First-principles data

| Formula | System | Theory | Remark | Result |
|---|---|---|---|---|
| polar Pca2₁ phase of ZrO2 with 6.25 cat.% Sr and compensating vacancies on 3.12% of O sites | film orientation (001), 0% biaxial strain, Zr30Sr2O62 simulation cell, one quasi-random structure | r2SCAN+rVV10 | - | average length of bonds to Sr 2.455 Å |
| (111)-stacked superlattice of SrO and BaO, both in the sodium chloride structure | periodic 3/1 stack of cation planes, vanishing stress tensor, sp. gr. R-3m | r2SCAN+rVV10 | not checked against measurements | mean Sr–X distance (X = bonded atom) 2.589 Å; min. Sr bond length 2.588 Å; effective coordination number (ECN) of strontium 6; largest strontium shift from the ideal position 0.10 Å; mean Ba–X distance (X = bonded atom) 2.709 Å; min. Ba bond length 2.709 Å |